Simulation summary

## AgIn5 [P4/mmm]
PBEsol results
density of states within about 0.2 eV of the Fermi level: 0.449 states/eV per atom